With B2GP-PLYP-D3(BJ)//ωB97X-D3(BJ), we obtain for the gas-phase ion-pair formation e⁻ + Si(tBu)F3 → Si(tBu)F2⁺ + F⁻ + e⁻ (remark: not checked against measurements) a thermochemical threshold energy at 0 K of 10.86 eV.
Calculations on a Ga atom (bonded to 4 O; 3.89 Å from the defect) at an O vacancy holding one H (charge +1; as H on metal; the missing O was bonded to 1 In, 2 Ga and 1 Zn; nearest metals Ga at 1.8 Å, Ga at 2.1 Å, In at 2.2 Å, Zn at 2.4 Å and Zn at 3.6 Å) in amorphous In-Ga-Zn-O (In:Ga:Zn = 1:2:1) with r²SCAN (remark: such values missed their lab check; a learned potential made the glass; the sign means little, as η is near 1) yield a quadrupole coupling C_Q of ⁷¹Ga of -9.0 MHz and a field-gradient asymmetry η of 0.95.
With r2SCAN+rVV10, we obtain for a substrate-free film of 10 cation layers cut parallel to (11-20) from a wurtzite-type AlN crystal (P63mc) (1 HF(ads) per side per cell, cell area 27 Å²) (remark: not checked against measurements) a change from the bulk in the spacing between cation layers 1 and 2 (counted from the surface, mean of both faces) of -6.0 %, a change from the bulk in the spacing between cation layers 2 and 3 (counted from the surface, mean of both faces) of 1.2 %, a change from the bulk in the spacing between cation layers 3 and 4 (counted from the surface, mean of both faces) of -0.3 %, a change from the bulk in the spacing between cation layers 4 and 5 (counted from the surface, mean of both faces) of 0.1 % and a change from the bulk in the spacing between cation layers 5 and 6 (counted from the surface, mean of both faces) of 0.0 %.
Calculations on gaseous BeF (name: beryllium monofluoride) with ωB97M-V//ωB97X-D3(BJ) (remark: not checked against measurements) yield a vertical ionization energy of 8.96 eV, an adiabatic ionization energy of 8.92 eV, a vertical electron affinity of 1.10 eV, an adiabatic electron affinity of 1.14 eV and an anion vertical detachment energy of 1.17 eV.
Calculations on the reaction HfCl4 → HfCl3* + Cl* at a full inhibitor layer of iodoethane (bound by EtI → C2H4* + I* + ½ H2; 2.5 per nm²) on bare Ru(0001) surface (1.57 nm² supercell) with r2SCAN+rVV10 (remark: not checked against measurements; the inhibitors move aside, over an unknown barrier) yield a reaction energy (from the separated reactants to the adsorbed products) of -0.73 eV.
Calculations on the gas-phase dissociative ionization e⁻ + RhCp(PH3) → RhCp + PH3⁺ + 2 e⁻ with r2SCAN-D4//ωB97X-D3(BJ) (remark: not checked against measurements; a ground state's spin is unsure) yield a thermochemical threshold energy at 0 K of 11.49 eV.
With r2SCAN+rVV10, we obtain for initially bare Ge(100), with buckled dimers (p(2×2)), after adsorbing 15.6 F per nm² (1.28 nm² cell) (remark: a rebuilt layer, which a real surface needn't reach) a mean Bader charge (added F bonded to 1 Ge) of -0.70 e and a mean F-Ge bond length (added F bonded to 1 Ge) of 1.728 Å.
Calculations on oxygen-deficient Al-doped rutile TiO2 (2 Ti-site Al and 1 O vacancy in 8 f.u.) (lowest-energy configuration found, (110) film strained 50% of the way to the IrO2 lattice, space group Cm, ideal rutile axes with a ≤ b) with GGA-PBEsol (remark: not checked against measurements; undoped rutile TiO2 comes out much too soft; includes local shifts around the defects) yield a mean polar displacement of Ti along a of 0.039 Å, a mean polar displacement of Ti along b of 0.039 Å and a mean polar displacement of Ti along c of 0.090 Å.
With HSE, we obtain for O on N's site beside a vacancy of N in free-standing monolayer h-BN (remark: such sites, shapes and spins missed their lab check) a net spin moment (charge +2) of 0.0 μB, a distance from the O atom to its nearest neighbour, B (charge +2) of 1.47 Å, a Bader charge of the O atom (charge +2) of -1.65 e, a net spin moment (charge +1) of 1 μB, a distance from the O atom to its nearest neighbour, B (charge +1) of 1.44 Å and a Bader charge of the O atom (charge +1) of -1.65 e.
With RPBE at r2SCAN's lattice, we obtain for a magnesium atom occupying a zirconium lattice site next to a carbon atom occupying an oxygen lattice site in monoclinic zirconium dioxide (charge state +2, 3-fold coordinated O site, C1 symmetry) a mean distance from C to 2 O neighbours (for the defect's C) of 1.331 Å.
With transition-state theory on r2SCAN+rVV10, we obtain for the reaction HfCp2Me2 → Hf(C5H5)2Me* + Me* (HfCp2Me2 = bis(cyclopentadienyl)dimethylhafnium) at a full inhibitor layer of 3-hexyne (bound by hexyne → C6H9* + ½ H2; 3.4 per nm²) on bare W(110) surface (surface cell area 1.48 nm², p = 10 Pa) (remark: not checked against measurements; a product has no bond to the surface, and might desorb; with estimated vibrations) a log10 of the net rate per site in s⁻¹, ignoring competing reactions (150 °C) of -32.5, a log10 of the net rate per site in s⁻¹, ignoring competing reactions (250 °C) of -27.0 and a log10 of the net rate per site in s⁻¹, ignoring competing reactions (350 °C) of -23.7.
Calculations on dissociation of adsorbed Al(CH3)2ClF into adsorbed Al(CH3)2Cl and an adsorbed F atom on Al-terminated γ-TiAl(110) with rev-vdW-DF2 (remark: this method puts whole depositions too far uphill) yield a reaction energy (each species adsorbed separately) of 0.38 eV.
Calculations on Ta at the coincidence interface of Cu(111) with Ta-terminated WC-type TaN(0001) (most open Cu site, solute density 1/0.66 nm⁻², coincidence cell 4:3, twist 30°, ε(TaN) = -0.6%, -0.6%) with r²SCAN (remark: not checked against measurements; an idealized interface, with no sites tried inside the TaN) yield a segregation energy from a substitutional site in bulk Cu (negative if bound) of -0.66 eV.
With optB88-vdW//rev-vdW-DF2, we obtain for SiF2CH3* → CH3* + SiF2* on hex. MoSi2(10-11) (Si-term.) (remark: not checked against measurements) a reaction energy (each species adsorbed separately) of -0.32 eV.
With HSE06 on r2SCAN geometries (VASP), we obtain for substitutional Sn on the Si site at the (4,1) stacking fault on the (0001) plane in silicon carbide [P63mc] (4H structure, stacking in Zhdanov notation toward the Si-polar face, net charge 0, ΔE = E(site) − E(bulk h site)) (remark: not checked against measurements) a site energy (0.3 Å from the fault's middle towards the cation face, in cubic stacking) of 0.043 eV, a site energy (2.2 Å from the fault's middle towards the anion face, in cubic stacking) of 0.041 eV and a site energy (2.8 Å from the fault's middle towards the cation face, in hexagonal stacking) of 0.000 eV.
With PBEsol on r2SCAN+rVV10 geometries, we obtain for SrTiO3 perovskite ((111) film clamped to the lattice of SrVO3, space group P-1, pseudocubic axes a ≤ b ≤ c) (remark: not checked against measurements) a mean Born effective charge of O along a of -3.26 e, a mean Born effective charge of O along b of -3.27 e and a mean Born effective charge of O along c of -3.27 e.